compound  symmetry  system  theory  remark  result
Fe2Mn3Pt2Ni  Pmm2  -  DFT-LDA  doubtful  near-Fermi-level density of states (DOS, window half-width ≈ 0.2 eV) 1.203 states/eV per atom
TlMnF3  Pm-3m  under uniaxial strain of +2% in the [001] direction  TASK  -  calculated band gap 3.98 eV
BaSc2SnO6  P4/mmm  -  DFT (PBEsol)  -  near-Fermi-level density of states (DOS, window half-width ≈ 0.2 eV) 0.755 states/eV per atom
ZrMo2O8  P-3m1  -1% uniaxial strain along [1-100]  DD-RSH-CAM  doubtful: the step to a band edge, which was taken from another method's bands, may not hold here  calculated minimum direct band gap 6.262 eV
C10H10Fe  P21/c  -  rVV10  doubtful  me* 3.70 m₀
LiAlSe2  I-42d  under uniaxial strain of -2.4% in the [100] direction  HSE06 hybrid DFT  -  me* 0.37 m₀
Nb3Zr3VBi2  P-62m  -  DFT (PBEsol)  -  near-Fermi-level density of states (DOS, window half-width ≈ 0.2 eV) 1.059 states/eV per atom
InTe  -  two-dimensional structure  SevenNet-l3i5 (machine-learned potential)  without LO-TO splitting  highest Γ-point phonon frequency 186 cm-1
SnPt2S2Se4  P3m1  +2.4% uniaxial strain along [1-100], other dimensions held  r2SCAN+D3(BJ)  -  total energy per atom referenced to zero strain 5.838 meV/atom; uniaxial stress σ (positive in tension) 3.597 GPa
CdAlF5  Immm  on the lattice of CuAlF5  HSE06 hybrid DFT  -  calculated minimum direct band gap 8.033 eV; 50th-percentile optical transition energy 19.25 eV
Hf4InGa  C2/m  -  r2SCAN meta-GGA  -  enthalpy of formation -0.28 eV per atom
Pd3O8  R-3  on the lattice of Ni3O8  vdW-DF2  -  near-Fermi-level density of states (DOS, window half-width ≈ 0.4 eV) 0.505 states/eV per atom
TeO2  C2/c  under +4.5% shear between [100] and [010]  HSE06+D3  -  mean nearest-neighbour distance 1.904 angstrom; shortest bond length from O to its first coordination sphere 1.900 angstrom; maximum distance from O to its first-shell neighbors 2.080 angstrom
MgZn8  I4/mmm  -  HSE06 hybrid DFT  -  calculated band gap 0.00 eV
Mn5Ni  P4/mmm  -  DFT-LDA  -  calculated band gap 0.00 eV
Rb2CaMgAs2  P-4m2  -  PET-OMat-S+D3(BJ) (machine-learned potential)  -  modulus of rigidity (Hill average) 15.10 GPa; Hill-averaged Young's modulus 37.87 GPa; c11 54.55 GPa; c12 11.14 GPa; c13 14.60 GPa; c33 41.91 GPa